rubidium lithium cobalt oxide (Rb₂LiCoO₄) [Fddd, no. 70] | r2SCAN+U | formation energy: -1.37 eV/atom
barium iridium germanide (BaIr₄Ge₆) [Fmm2, no. 42] | r2SCAN | permittivity at 633 nm (ε1): 20 | permittivity at 633 nm (ε2): 16
VMn3Pd12 [P4/mmm] | r2SCAN (remark: metallic, and in good metals electrons carry most of the heat) | bulk over shear modulus: 2.60 | longitudinal sound speed: 4.88 km/s | transverse sound speed: 2.46 km/s | mean sound speed: 2.76 km/s | Debye temperature: 334 K | minimum lattice thermal conductivity: 0.91 W/(m K)
Cr2P2O7 [C2/m] | r2SCAN+U | elastic constant (C44): 102 GPa | elastic constant (C55): 66.2 GPa | elastic constant (C66): 33.4 GPa | elastic constant (C15): 24.4 GPa | elastic constant (C25): 45.0 GPa | elastic constant (C35): 63.2 GPa
Cr2CAs [R-3m] | r2SCAN | field gradient Vzz (Cr): 0.15 ×10²¹ V/m² | field gradient's asymmetry (Cr): 0.00 | quadrupole coupling size (Cr): 0.546 MHz | highest NQR line (Cr): 0.273 MHz | field gradient Vzz (C): 0.11 ×10²¹ V/m² | field gradient's asymmetry (C): 0.00
sodium calcium phosphide (Na₄CaP₂) [R3̄m, no. 166] | r2SCAN | energy above hull: 68 meV/atom | cohesive energy: 2.51 eV/atom | density: 2.05 g/cm³
yttrium iron chloride (Y₇FeCl₁₂) [R3̄, no. 148] | r2SCAN+rVV10 | electron density of states mass: 8.1 m_e | effective density of conduction states at 300 K: 5.8e+20 per cm³ | distance to the next conduction band of its spin: 0.01 eV | hole mass: 2.1 m_e | hole density of states mass: 2.1 m_e | effective density of valence states at 300 K: 7.7e+19 per cm³
CsCaHfF7 [Cmcm] | r2SCAN | r2SCAN gap without the coupling: 7.55 eV
strontium nickel uranium selenide (SrNiUSe₃) [Cmcm, no. 63] | r2SCAN | calculated least direct gap: 0.37 eV | calculated band gap with spin-orbit coupling: 0.27 eV
ScMn5Ga7 [Imm2] | r2SCAN | plasma frequency: 1.66 eV | rms Fermi velocity: 1.79 ×10⁵ m/s | resistivity times mean free path: 35.1 ×10⁻¹⁶ Ω m² | lowest plasma frequency: 1.40 eV | highest plasma frequency: 1.79 eV | resistivity times mean free path along best axis: 31.0 ×10⁻¹⁶ Ω m²
KLiSO4 [Pna21] | r2SCAN | energy above hull: 0.0 meV/atom | cohesive energy: 4.44 eV/atom | density: 2.42 g/cm³; vs experiment: KLiSO4 (P63): density = 2.393 g/cm³
Mn6Ga5Al [Cmmm] | r2SCAN | elastic constant (C11): 182 GPa | elastic constant (C12): 59.2 GPa | elastic constant (C13): 70.7 GPa | elastic constant (C22): 182 GPa | elastic constant (C23): 69.8 GPa | elastic constant (C33): 146 GPa
intermetallic MgIn₄Sn [C2/c, no. 15] | r2SCAN | states at Fermi level with spin-orbit coupling: 0.42 per eV per atom
erbium actinium scandium oxide (ErAc₂ScO₆) [P2₁/c, no. 14] | r2SCAN | nearest neighbours (Sc–O): 2.11 Å | nearest neighbours (Er–O): 2.22 Å | nearest neighbours (Ac–O): 2.49 Å
titanium tantalum carbide (Ti₃TaC₂) [R3̄m, no. 166] | r2SCAN | resistivity times mean free path along worst axis: 13.1 ×10⁻¹⁶ Ω m²
copper zinc fluoride (CuZnF₄) [Cmmm, no. 65] | r2SCAN shifted to the HSE06 gap | refractive index at long wavelengths: 1.53 | electronic permittivity: 2.35 | refractive index at 589 nm: 1.55 | birefringence at long wavelengths: 0.042 | birefringence at 589 nm: 0.046 | Abbe number: 55
intermetallic ScMn₂Ni₉ [P4/mmm, no. 123] | r2SCAN | net magnetic moment: 0.96 μB/atom
intermetallic MgPt₆Zn₅ [Immm, no. 71] | r2SCAN | elastic constant (C11): 266 GPa | elastic constant (C12): 158 GPa | elastic constant (C13): 145 GPa | elastic constant (C22): 223 GPa | elastic constant (C23): 158 GPa | elastic constant (C33): 267 GPa
Y5PtAu2 [Pbam] | r2SCAN | volume: 25.4 Å³/atom
Rb₂FeGeF₆ [Immm, no. 71] | r2SCAN+U | volume: 15.9 Å³/atom
intermetallic Hf₃Pd₄Bi₄ [I4̄2m, no. 121] | r2SCAN | elastic constant (C11): 143 GPa | elastic constant (C12): 83.9 GPa | elastic constant (C13): 82.3 GPa | elastic constant (C33): 143 GPa | elastic constant (C44): 43.2 GPa | elastic constant (C66): 50.6 GPa
RuAsP [Pmn2₁, no. 31] | r2SCAN | formation energy: -0.56 eV/atom
intermetallic TaFe₄Pt [F4̄3m, no. 216] | r2SCAN | formation energy: -0.20 eV/atom
intermetallic Sr₂Cu₃AuGa₄ [P4̄m2, no. 115] | r2SCAN | colour CIELAB (L*): 88 | colour CIELAB (a*): -1 | colour CIELAB (b*): 6 | colour CIELAB (C*): 6